* process e⁻ + Mg(OH)(Me-amd)(g) → Mg(OH)⁺(g) + Me-amd(g) + 2 e⁻, Me-amd: N,N'-dimethylacetamidinato: r2SCAN-D4//ωB97X-D3(BJ) (remark: not checked against measurements) thermochemical onset at 0 K 11.55 eV
* the gas-phase dissociative electron attachment e⁻ + LaEt2(OH) → LaEt2⁻ (rearranged) + OH: B2GP-PLYP-D3(BJ)//ωB97X-D3(BJ) (remark: not checked against measurements) thermochemical onset at 0 K 4.76 eV
* gas-phase dissociative ionization e⁻ + LaEt2(NH2) → LaEt2⁺ + NH2 + 2 e⁻: PBE0-D3(BJ)//ωB97X-D3(BJ) (remark: not checked against measurements) thermochemical onset at 0 K 8.57 eV
* gas-phase ion-pair formation e⁻ + Pt(MeCp)Me2(NH2) → Pt(MeCp)Me(NH2)⁺ + CH3⁻ + e⁻: ωB97M-V//ωB97X-D3(BJ) (remark: not checked against measurements) thermochemical onset at 0 K 8.12 eV
* the gas-phase dissociative ionization e⁻ + MgCp(vinyl) → Mg(vinyl) + Cp⁺ + 2 e⁻: ωB97M-V//ωB97X-D3(BJ) (remark: not checked against measurements) thermochemical onset at 0 K 12.00 eV
* gas-phase dissociative electron attachment e⁻ + Co(CO)(NO)(PMe3) → Co(NO)(PMe3)⁻ + CO: B2GP-PLYP-D3(BJ)//ωB97X-D3(BJ) (remark: not checked against measurements; an electronic state is unsure; a structure keeps a stray imaginary mode) thermochemical onset at 0 K 1.77 eV
* gas-phase dissociative ionization e⁻ + AsMe2(NEt2) → AsMe2⁺ + NEt2 + 2 e⁻: r2SCAN-D4//ωB97X-D3(BJ) (remark: not checked against measurements) thermochemical onset at 0 K 10.04 eV
* the gas-phase dissociative electron attachment e⁻ + BMe2Ph → BMe2⁻ + Ph: r2SCAN-D4//ωB97X-D3(BJ) (remark: not checked against measurements) thermochemical onset at 0 K 4.75 eV
* gas-phase dissociative ionization e⁻ + Co(vtms)(CO)(NO) → Co(vtms)(CO)⁺ + NO + 2 e⁻, vtms: vinyltrimethylsilane: r2SCAN-D4//ωB97X-D3(BJ) (remark: not checked against measurements) thermochemical onset at 0 K 9.00 eV
* gas-phase dissociative electron attachment e⁻ + VH(NHMe)3 → V(NHMe)3⁻ + H: CCSD(T)//ωB97X-D3(BJ) (remark: not checked against measurements; some of this molecule's thresholds have a large triples correction) thermochemical onset at 0 K 2.23 eV
* gas-phase ion-pair formation e⁻ + Co(vtms)(CO)2(NO) → Co(vtms)(CO)(NO)⁻ + CO⁺ + e⁻, vtms: vinyltrimethylsilane: PBE0-D3(BJ)//ωB97X-D3(BJ) (remark: not checked against measurements; the double hybrid and the other functionals disagree) thermochemical onset at 0 K 13.90 eV
* gas-phase dissociative electron attachment e⁻ + GaH2(hmds) → GaH(hmds) + H⁻, hmds: bis(trimethylsilyl)amido: ωB97M-V//ωB97X-D3(BJ) (remark: not checked against measurements) thermochemical onset at 0 K 2.62 eV
* gas-phase dissociative ionization e⁻ + LaCp2Br → LaCpBr⁺ + Cp + 2 e⁻: ωB97M-V//ωB97X-D3(BJ) (remark: not checked against measurements) thermochemical onset at 0 K 9.64 eV
* gas-phase dissociative electron attachment e⁻ + LaEt2(NH2) → LaEt(NH2) + C2H5⁻: r2SCAN-D4//ωB97X-D3(BJ) (remark: not checked against measurements) thermochemical onset at 0 K 2.81 eV
* gas-phase dissociative ionization e⁻ + W(O)Et4 → WEt4 + O⁺ + 2 e⁻: ωB97M-V//ωB97X-D3(BJ) (remark: not checked against measurements) thermochemical onset at 0 K 20.12 eV
* gas-phase ion-pair formation e⁻ + SeMe(OSiMe3) → Se(OSiMe3)⁻ + CH3⁺ + e⁻: r2SCAN-D4//ωB97X-D3(BJ) (remark: not checked against measurements) thermochemical onset at 0 K 10.58 eV
* gas-phase dissociative ionization e⁻ + NbF5(SMe2) → NbF5⁺ + Me2S + 2 e⁻: B2GP-PLYP-D3(BJ)//ωB97X-D3(BJ) (remark: not checked against measurements) thermochemical onset at 0 K 14.21 eV
* gas-phase dissociative ionization e⁻ + GeCl2(NMe2)2 → GeCl2(NMe2) + NMe2⁺ (rearranged) + 2 e⁻: r2SCAN-D4//ωB97X-D3(BJ) (remark: not checked against measurements) thermochemical onset at 0 K 8.60 eV
* gas-phase ion-pair formation e⁻ + Pt(vtms)(CO)2 → Pt(vtms)(CO)⁻ + CO⁺ + e⁻, vtms: vinyltrimethylsilane: PBE0-D3(BJ)//ωB97X-D3(BJ) (remark: not checked against measurements) thermochemical onset at 0 K 14.48 eV
* gas-phase dissociative electron attachment e⁻ + TeCl(NHtBu) → TeCl⁻ + NHtBu: PBE0-D3(BJ)//ωB97X-D3(BJ) (remark: not checked against measurements) thermochemical onset at 0 K -0.04 eV
* gas-phase electron-impact dissociative ionization Ti(GeH₃)Cl₃ + e⁻ → Ti(GeH₃)Cl₂⁺ (rearranged) + Cl + 2e⁻: CCSD(T)//ωB97X-D3(BJ) (remark: not checked against measurements; some of this molecule's thresholds have a large triples correction; a ground state's spin is unsure) thermochemical onset at 0 K 12.05 eV
* gas-phase ion-pair formation e⁻ + InBr3(OMe2) → InBr3⁻ + Me2O⁺ + e⁻: CCSD(T)//ωB97X-D3(BJ) (remark: not checked against measurements) thermochemical onset at 0 K 8.51 eV
* the gas-phase dissociative electron attachment e⁻ + TiF4(CO) → TiF3(CO) + F⁻: CCSD(T)//ωB97X-D3(BJ) (remark: not checked against measurements) thermochemical onset at 0 K 2.28 eV
* gas-phase dissociative ionization e⁻ + LaCp2(SH) → LaCp(SH)⁺ + Cp + 2 e⁻: ωB97M-V//ωB97X-D3(BJ) (remark: not checked against measurements) thermochemical onset at 0 K 9.51 eV